{"compound": "a single Rh adatom at an A step (with a square microfacet), with Zn in every second site of its edge, of Rh(111)", "method": "transition-state theory on PBEsol", "remark": "the same calculation in r2SCAN+rVV10 missed its lab check on barriers; the added element's arrangement is assumed; the prefactor is assumed, and may be tenfold off", "single-path rate of terrace migration by hopping at 25 °C [s⁻¹]": 1.4e+10, "single-path rate of terrace migration by hopping at 100 °C [s⁻¹]": 4.7e+10, "single-path rate of terrace migration by hopping at 250 °C [s⁻¹]": 1.8e+11}
{"compound": "a bilayer of SnSSe (S-Sn-Se from the bottom) in AbC AbC stacking", "system": "sites lettered from the bottom, anions in capitals", "method": "rev-vdW-DF2", "remark": "not checked against measurements", "valence band edge Ev relative to the vacuum above the top surface [eV]": -6.009, "CBM energy referenced to the top-surface vacuum level [eV]": -5.319}